Calculated properties

Task: estimate the r²SCAN result for La$_{3}$Mg$_{2}$Pd$_{2}$Si$_{4}$ [Immm, no. 71].
Answer: nearest neighbours (Si–Si) 2.41 Å, nearest neighbours (Pd–Si) 2.46 Å, nearest neighbours (Mg–Si) 2.74 Å, nearest neighbours (La–Pd) 3.21 Å and nearest neighbours (La–Si) 3.25 Å

Q: What does r²SCAN give for Pd2PtCu4 [Immm]?
A: The nearest neighbours (Pt–Cu) is 2.56 Å and the nearest neighbours (Pd–Cu) is 2.59 Å.

Q: What does r²SCAN+rVV10 give for C3H2Cl3N3 [P21/c]?
A: The nearest neighbours (H–N) is 1.02 Å, the nearest neighbours (C–N) is 1.17 Å, the nearest neighbours (C–C) is 1.54 Å and the nearest neighbours (C–Cl) is 1.76 Å.

Q: What does r²SCAN give for ordered YPt$_{2}$Sn$_{0.5}$Ge$_{1.5}$ [P$\bar{4}$m2, no. 115]?
A: The nearest neighbours (Pt–Ge) is 2.40 Å, the nearest neighbours (Pt–Sn) is 2.66 Å and the nearest neighbours (Y–Ge) is 3.14 Å.

Task: estimate the r²SCAN result for Zn$_{2}$Ga$_{7}$Al$_{2}$ [C2/m, no. 12].
Answer: nearest neighbours (Zn–Zn) 2.54 Å, nearest neighbours (Zn–Ga) 2.56 Å and nearest neighbours (Ga–Al) 2.67 Å

Q: What does r²SCAN give for Y2Zr2O5S2 [I4/mmm]?
A: The nearest neighbours (Zr–O) is 1.96 Å, the nearest neighbours (Y–O) is 2.49 Å and the nearest neighbours (Y–S) is 2.85 Å.

Q: What does r²SCAN give for MgVCoRu [F$\bar{4}$3m, no. 216]?
A: The nearest neighbours (Mg–Co) is 2.56 Å, the nearest neighbours (Mg–Ru) is 2.56 Å and the nearest neighbours (V–Co) is 2.56 Å.

Task: estimate the r²SCAN result for BaMg$_{4}$Sn$_{8}$ [I4/mmm, no. 139].
Answer: nearest neighbours (Mg–Sn) 3.08 Å, nearest neighbours (Sn–Sn) 3.19 Å and nearest neighbours (Ba–Sn) 3.66 Å

Q: What does r²SCAN+rVV10 give for C12H16Cl2CuN4O4 [P21/c]?
A: The nearest neighbours (H–O) is 0.97 Å, the nearest neighbours (N–H) is 1.02 Å, the nearest neighbours (H–C) is 1.08 Å, the nearest neighbours (C–O) is 1.26 Å, the nearest neighbours (N–C) is 1.32 Å and the nearest neighbours (N–Cu) is 1.94 Å.

Q: What does r²SCAN give for HfPt2Ag [I4/mmm]?
A: The nearest neighbours (Hf–Pt) is 2.84 Å and the nearest neighbours (Pt–Ag) is 2.84 Å.

Q: What does r²SCAN give for Y$_{3}$PdAl$_{3}$Ge$_{2}$ [P$\bar{6}$2m, no. 189]?
A: The nearest neighbours (Pd–Al) is 2.67 Å, the nearest neighbours (Al–Ge) is 2.75 Å and the nearest neighbours (Y–Pd) is 2.89 Å.

Task: estimate the r²SCAN result for Ca2Pd4Sn3Ge [P-4m2].
Answer: nearest neighbours (Pd–Sn) 2.61 Å, nearest neighbours (Pd–Ge) 2.62 Å and nearest neighbours (Ca–Pd) 3.40 Å

Task: estimate the r²SCAN+rVV10 result for Tl$_{2}$PdBrCl$_{3}$ [Amm2, no. 38].
Answer: nearest neighbours (Pd–Cl) 2.31 Å, nearest neighbours (Pd–Br) 2.44 Å and nearest neighbours (Tl–Cl) 3.25 Å

Q: What does r²SCAN+U give for Cd$_{2}$PuO$_{5}$ [Cmcm, no. 63]?
A: The nearest neighbours (Pu–O) is 1.96 Å and the nearest neighbours (Cd–O) is 2.21 Å.

Q: What does r²SCAN+rVV10 give for Fr$_{2}$KInCl$_{6}$ [Fm$\bar{3}$m, no. 225]?
A: The nearest neighbours (In–Cl) is 2.51 Å, the nearest neighbours (K–Cl) is 2.94 Å and the nearest neighbours (Fr–Cl) is 3.86 Å.

Q: What does r²SCAN+rVV10 give for RbHgI [P4/nmm]?
A: The nearest neighbours (Hg–Hg) is 3.57 Å and the nearest neighbours (Rb–I) is 3.57 Å.